Calculated properties

r2SCAN predicts that O$_\text{N}$ (site 1 of 3) in Al$_{2}$Ga$_{3}$InN$_{6}$ [C2, No. 5] (site fraction 1/18) has a lattice parameter a of 10.13 Å, a unit cell dimension b of 4.564 Å, a lattice constant c of 6.422 Å, a ⟨d$_{NN}$⟩ (dopant site, 4-fold coordination) of 2.039 Å and a relative variation of the volume per atom of 0.841 %. rVV10 predicts that an ultrathin sheet of AsHf$_{2}$SiTe$_{2}$ [P-4m2, No. 115] (1L) has a work function Φ of 4.6 eV. LDA predicts that Bi substituting for Te in Cu3VSe2Te2 [Cmm2] (1 in 8) (remark: doubtful: it includes the strain energy of another functional's geometry) has a ΔE$_{sub}$ of 1.6 eV. r2SCAN predicts that Co$_{4}$Ge$_{6}$Sr(0 0 1) surface [I-42m, No. 121] (thickness t = 8.5 Å) has an electron affinity χ of 4.2 eV. rev-vdW-DF2 predicts that Hf$_{3}$Se$_{4}$(1 1 0) surface [C2/m, No. 12] (thickness t = 13.7 Å) has a DOS within ~0.2 eV of E$_{F}$ of 0.537 states/eV per atom. PBEsol gives V$_\text{Ge}^{0}$ in ordered CaIrGe$_{0.5}$Si$_{0.5}$ [P4mm, No. 99] (cell size N$_{atoms}$ = 24) a DOS within ~0.4 eV of E$_{F}$ of 0.517 states/eV per atom. r²SCAN50+SOC gives Cd$_{2}$CsO$_{8}$Ti$_{2}$Tl$_{3}$ [P-4, No. 81] (remark: doubtful: it includes the strain energy of another functional's geometry) an excess enthalpy over a mechanical mixture of I-4 Cs$_{2}$CdTiO$_{4}$ and I-4 Tl$_{2}$CdTiO$_{4}$ of 2.630 meV atom⁻¹. r2SCAN predicts that N$_\text{C}$ (site 2 of 5) in C$_{5}$Si$_{3}$TaTi [P3m1, No. 156] (site fraction 1/20) has a DOS within ~0.4 eV of E$_{F}$ of 0.169 states/eV per atom. r²SCAN+SOC predicts that C$_{2}$InSnTi$_{4}$(11-20) surface [P-6m2, No. 187] (thickness t = 7.8 Å) has a DOS within ~0.2 eV of E$_{F}$ of 0.617 states/eV per atom. PET-OMat-S (machine-learned potential) predicts that Cu$_{3}$IrNbRu$_{3}$ [P3m1, No. 156] has a bulk modulus B$_{0}$ of 204 GPa. PET-OMAD-S (machine-learned potential) predicts that IrRu(10-10) surface [P-3m1, No. 164] (thickness t = 7.0 Å) has a surface energy per unit area of 2.9 J m-2. MS-PBEl gives Ir$_\text{Al}$ in FeSi-type AlPt (site fraction 1/32) a DOS within ~0.4 eV of E$_{F}$ of 0.269 states/eV per atom. r2SCAN gives Co$_\text{Mn}$ in F$_{5}$FrMnRb [Pmmm, No. 47] (site fraction 1/4) a ΔE$_{sub}$ of 2.8 eV. PBEsol gives Cd2Al7GeAs8S2 [R3m] (middle pair) (remark: doubtful: a label or description may not fit the structure that was computed) a binding energy E$_{b}$ of the defect pair (negative for attraction) of 0.014 eV. MACE-MPA-0 (machine-learned potential) predicts that B$_{2}$MgS$_{4}$ [I4/m, No. 87] has an E$_{form}$ of -0.6 eV/atom. PET-MAD-S 1.6 (machine-learned potential) predicts that Hf substituting for Sc (site 3 of 3) in Y2Sc3In2N7 [R3m] (1 in 9) has a ΔE$_{sub}$ of -0.3 eV. PBEsol predicts that Cu$_{3}$GaZr$_{2}$ [Fmmm, No. 69] has a DOS within ~0.4 eV of E$_{F}$ of 0.554 states/eV per atom. PBEsol gives AgNiPt$_{2}$(1 1 0) surface [P4/mmm, No. 123] (thickness t = 5.8 Å) a net magnetic moment μ of 0.3 μB per atom. r²SCAN+D3(BJ)-ATM gives a neutral zinc-on-boron antisite in BIr2LaZn2 [P4/mmm] (24 atoms per supercell) a DOS within ~0.4 eV of E$_{F}$ of 0.309 states/eV per atom. SevenNet-l3i5 (machine-learned potential) gives H$_\text{i}^{0}$ in In$_{3}$Zr [I4/mmm, No. 139] (In-rich limit, 36-atom supercell) a defect formation enthalpy ΔH$_{f}$ of 0.6 eV. HSE06 gives a neutral Se-on-Ir antisite in La8Ir3Te4Se [R-3m] (32-atom cell, from the pure elements) (remark: doubtful: it includes the strain energy of another functional's geometry) a defect formation enthalpy ΔH$_{f}$ of -3.3 eV. r²SCAN+rVV10 predicts that Mo$_{4}$Nb(1 0 0) surface [I4/m, No. 87] (thickness t = 10.6 Å) has a surface energy per unit area of 3.6 J m-2. PBEsol predicts that Cd$_\text{Cu}$ in BaCu$_{2}$O$_{2}$ [I4$_{1}$/amd, No. 141] (site fraction 1/12) (remark: doubtful: the moment doesn't fit the electron count, so bands are partly filled on this k-mesh) has a cell spin magnetic moment of 0.778 μB and a maximum atom-resolved spin moment of 0.079 μB. MACE-MPA-0 (machine-learned potential) gives Al$_{2}$CdGa$_{2}$LiTi$_{2}$ [Fmm2, No. 42] a v$_{t}$ (polycrystal) of 3.327 km s⁻¹ and a Debye temperature from elastic constants of 434.9 K. MACE-MPA-0 (machine-learned potential) gives ScZr3S [Pm-3m] a bulk modulus B$_{0}$ of 98 GPa. r²SCAN+rVV10 predicts that dicadmium stannate(1 1 0) surface [C2/m, No. 12] (thickness t = 12.5 Å) (remark: doubtful: the cells may differ in a second way, such as a distortion that only some of them made, so their differences needn't come from the stated change) has a surface energy per unit area of 0.8 J m-2. HSEsol predicts that CdSeTe$_{2}$Zn$_{2}$(1 0 0) surface [I-4m2, No. 119] (thickness t = 6.4 Å) has a calculated band gap E$_{g}$ of 2.0 eV. HSE06 gives Cu substituting for Pt in NbRuPt2 [P4/mmm] (12.5% Cu) a DOS within ~0.4 eV of E$_{F}$ of 0.366 states/eV per atom. HSE06 gives H$_\text{i}^{0}$ in Ca$_{5}$Ge$_{3}$H [I4/mcm, No. 140] (36-site supercell, all Δμ = 0 relative to the elemental phases) (remark: doubtful: it includes the strain energy of another functional's geometry) a defect formation enthalpy ΔH$_{f}$ of -0.3 eV. HSE06 predicts that AgS$_{2}$Y [P3m1, No. 156] has an E$_{form}$ of -1.6 eV/atom. BLYP gives the (010) surface of HfPdSb [Pnma] (6.5 Å film) a DOS within ~0.2 eV of E$_{F}$ of 0.471 states/eV per atom. PET-OMat-S (machine-learned potential) predicts that Hf$_{2}$S$_{4}$SeTaTe [Cm, No. 8] (remark: doubtful: it includes the strain energy of another functional's geometry) has an E$_{form}$ of -1.1 eV/atom.